rhombohedral ZnInGaO4 (IGZO) (#160), substitutional selenium impurity at the oxygen site, substitutional site 3a, first coordination shell 1 × Ga and 3 × Zn, average site-to-neighbour distance 1.98 Å | DFT-r2SCAN | Se–Zn nearest-neighbour bond length for charge 0: 2.31 Å | distance of the Se atom from the lattice site, charge 0: 0.26 Å